At the r2SCAN meta-GGA level, C8H5ClN4 (P-1) (+0.5% biaxial strain in the (001) plane) shows an electron effective mass of 3.71 m_0.
According to HSEsol, C10H2F4O2Te (P-1, No. 2) has an electron effective mass of 1.12 m_0.
According to HLE17, CuKSe (P4/nmm, No. 129) has an electron effective mass of 0.25 m_0.
According to HSE06 hybrid DFT, cadmium dolomite (MgCdC2O6) has an electron effective mass of 0.90 m_0.
At the HLE17 level, AgCsSe (Cmcm, No. 63) shows an electron effective mass of 0.52 m_0.
At the DFT (PBEsol) level, TiSiC2 (P63mc, No. 186) shows an electron effective mass of 0.65 m_0.
At the mBJ level, BaZnO2 (barium zincate) (P3121, No. 152) (-1.6% biaxial strain in the (10-10) plane) shows an electron effective mass of 0.46 m_0.
At the optB88-vdW level, C6H7N3O3 (P21/c, No. 14) (+0.8% biaxial strain in the (001) plane) (remark: doubtful) shows an electron effective mass of 5.18 m_0.
At the DFT-LDA level, alpha-beryllium chloride (Ibam, No. 72) shows an electron effective mass of 0.37 m_0.
At the HSE06 hybrid DFT level, SnZnSc2N4 (Pm, No. 6) shows an electron effective mass of 0.22 m_0.
At the rSCAN level, Sn2RbKO3 (R-3m, No. 166) shows an electron effective mass of 0.31 m_0.
At the DFT (PBEsol) level, BaCaAsBr (R-3m) shows an electron effective mass of 0.65 m_0.
According to rSCAN, AlZn2LiSe4 (I-4, No. 82) (on the lattice of LiCd2AlSe4) has an electron effective mass of 0.18 m_0.
According to GLLB-SC, AuTaBr6 (R-3) (at 8 GPa) has an electron effective mass of 0.86 m_0.
At the SG4 level, SnCaTeO6 (P312, No. 149) (+1% uniaxial strain along [1-100]) shows an electron effective mass of 0.42 m_0.
At the PBEsol+D3 level, PbK2Br6 (I4/m, No. 87) shows an electron effective mass of 0.30 m_0.
According to r2SCAN meta-GGA, MgCd3Zn2S6 (P3m1) (-3% biaxial strain in the (11-20) plane) has an electron effective mass of 0.20 m_0.
According to r2SCAN meta-GGA, In3Sc2N5 (C2/m) has an electron effective mass of 0.20 m_0.
At the SCAN level, Si2H7NS (Cc, No. 9) (-0.75% biaxial strain in the (001) plane) (remark: doubtful: the cells may differ in a second way, such as a distortion that only some of them made, so their differences needn't come from the stated change) shows an electron effective mass of 0.81 m_0.
At the vdW-DF2 level, Sc2Sr2O5 (P4/mmm, No. 123) (-2% uniaxial strain along [100]) shows an electron effective mass of 0.77 m_0.
At the r2SCAN meta-GGA level, AlInPAs (P3m1, No. 156) (remark: doubtful) shows an electron effective mass of 0.13 m_0.
At the mBJ level, PbK2As2 (Ibam, No. 72) shows an electron effective mass of 1.47 m_0.
At the DFT (PBEsol) level, Ga3In3AsP5 (Pm, No. 6) shows an electron effective mass of 0.08 m_0.
According to DFT-LDA, Zn4CdSe3Te2 (Cm, No. 8) (-0.8% biaxial strain in the (001) plane) has an electron effective mass of 0.06 m_0.
At the r2SCAN meta-GGA level, TiHfSr2O6 (I4/m, No. 87) (+4.5% shear strain between [001] and [110]) shows an electron effective mass of 0.79 m_0.
According to DFT (PBEsol), KCO2H (Cmcm, No. 63) (+1% biaxial strain in the (100) plane) has an electron effective mass of 1.92 m_0.
At the r2SCAN meta-GGA level, K2NaGeOF5 (I4mm) (+2.25% biaxial strain in the (110) plane) shows an electron effective mass of 0.58 m_0.
At the DFT (PBEsol) level, Hf4Cd3MgN8 (C2, No. 5) (on the lattice of MgZn3Hf4N8) shows an electron effective mass of 0.47 m_0.
At the TASK level, HgCd5STe5 (Pmm2, No. 25) shows an electron effective mass of 0.12 m_0.
According to r2SCAN+D3(BJ), C8H6Br2N2 (Pca21, No. 29) has an electron effective mass of 1.70 m_0.
According to HSE06 hybrid DFT, K2NiF4-type calcium orthogermanate (I4/mmm, No. 139) (+1.5% biaxial strain in the (001) plane, other dimensions held) has an electron effective mass of 0.40 m_0.
According to HSE06+D3(BJ), GeGaPSe (P3m1, No. 156) has an electron effective mass of 0.35 m_0.